First-principles data

| Crystal | Space group | System | Method | Calculated electronic band gap [eV] |
|---|---|---|---|---|
| Au2AlGaSe4 | I222 | on the lattice of Au2AlGaS4 | HSE06+D3(BJ) | 1.06 |
| ScICl | P1 | +1.5% biaxial strain in the (001) plane | r2SCAN+D3(BJ) | 0.00 |
| Mg2Ta2O7 | Fd-3m | - | HSE06 hybrid DFT | 4.52 |
| MoS6SrW | C2, No. 5 | - | B3LYP | 1.60 |
| Na2Se5 | C2/m, No. 12 | [001]–[010] shear strain: +0.75% | evGW0@r2SCAN | 1.39 |
| MoP2V | P-6m2, No. 187 | - | HSE06 hybrid DFT | 0.00 |
| AlAs4Ga5P2 | Pmm2, No. 25 | [010]–[001] shear strain: +5.4% | GW (G₀W₀@PBE) | 1.39 |
| layered perovskite Sr2RuO4 | I4/mmm | - | MS2 | 0.00 |